Compound  System  Method  Remark  kt2 (electromechanical coupling) [%]
ZnO in the wurtzite structure  (0001)-oriented film, -3% biaxial strain  r2SCAN  not checked against measurements  3.8
Be-substituted wurtzite Al0.67Sc0.33N, 6.25% on cation sites, with 2.08% of N sites vacant to compensate  σ = 0, single SQS configuration, Al29Sc16Be3N47  PBEsol  the same calculation in r2SCAN+rVV10 missed its lab check  25.3
(Li, Si)-codoped w-AlN with Li on 4.17% and Si on 8.33% of cation sites  σ = 0, single SQS configuration, Al42Si4Li2N48  r2SCAN+rVV10  this method missed its lab check  6.7
wurtzite AlN containing 4.17 at.% ytterbium relative to total cations  σ = 0, single SQS configuration, Al46Yb2N48  r2SCAN+rVV10  this method missed its lab check  7.7
wurtzite Al0.67Sc0.33N carrying Ca on the cation sublattice at 2.08% site occupancy and O on the anion sublattice at 2.08% site occupancy  σ = 0, single SQS configuration, Al31Sc16CaN47O  LDA  the same calculation in r2SCAN+rVV10 missed its lab check  29.7
wurtzite AlN containing 16.7 at.% lanthanum relative to total cations  (0001) epitaxial film, -3% biaxial strain, alloy modeled by one Al40La8N48 SQS  LDA  the same calculation in r2SCAN+rVV10 missed its lab check  2.2
w-Al0.75Sc0.25N with 6.25% Zr and 2.08% compensating vacancies on the cation sublattice  (0001) epitaxial film, +1% biaxial strain, alloy modeled by one Al32Sc12Zr3N48 SQS  r2SCAN+rVV10  this method missed its lab check  23.4
wurtzite ZnO with Mg on 33.3% of the cation sites  (0001) film at -2% biaxial strain, one quasi-random Zn32Mg16O48 cell  r2SCAN+rVV10  not checked against measurements  7.4
w-Zn0.67Mg0.33O with 4.17% Sn and 4.17% compensating vacancies on the cation sublattice  σ = 0, single SQS configuration, Zn28Mg16Sn2O48  LDA  not checked against measurements; functionals disagree widely  24.0
(Mg, Ti)-codoped w-AlN with Mg on 4.17% and Ti on 4.17% of cation sites  σ = 0, single SQS configuration, Al44Mg2Ti2N48  r2SCAN+rVV10  this method missed its lab check  7.8
(Be, Zr)-codoped w-GaN with Be on 8.33% and Zr on 8.33% of cation sites  σ = 0, single SQS configuration, Ga40Be4Zr4N48  HSE06  not checked against measurements  2.7
GaN in the wurtzite structure  (0001)-oriented film, +2% biaxial strain  r2SCAN+rVV10  not checked against measurements  2.9
wurtzite ZnO containing 25 at.% beryllium relative to total cations  σ = 0, single SQS configuration, Zn36Be12O48  HSE06  not checked against measurements; functionals disagree widely  1.8
Mg-substituted wurtzite Al0.75Sc0.25N, 18.8% on cation sites, with 6.25% of N sites vacant to compensate  σ = 0, single SQS configuration, Al27Sc12Mg9N45  r2SCAN  the same calculation in r2SCAN+rVV10 missed its lab check  42.7
(Mg, Hf)-codoped w-GaN with Mg on 8.33% and Hf on 8.33% of cation sites  (0001) epitaxial film, 0% biaxial strain, alloy modeled by one Ga40Mg4Hf4N48 SQS  r2SCAN+rVV10  not checked against measurements  4.4
wurtzite GaN with Li on 4.17% of the cation sites and Si on 8.33% of the cation sites  stress-free, one quasi-random Ga42Si4Li2N48 cell  r2SCAN  not checked against measurements  1.5